Simulation summary

According to r2SCAN+rVV10, Si(100)-(2×1):H (one H on each dimer atom) with 5.1 H per nm² replaced by F (lateral cell area of 1.18 nm²) (remark: from a provisional projection) has a mean ICOHP of the intact back bonds to Si before the modification (surface Si bonded to 1 F of the added atoms) of -5.35 eV and a mean ICOHP of the intact back bonds to Si after the modification (surface Si bonded to 1 F of the added atoms) of -5.49 eV.